Formula & Space group & Method & Remark & Mixing energy relative to Ni$_3$Co and Cu$_3$Co in the Pm$\bar{3}$m structure [meV per atom] \\
\hline
CoCu$_2$Ni & P4/mmm & EAM (force field) & doubtful: the cell and its end members may not have kept one structure & 12.06 \\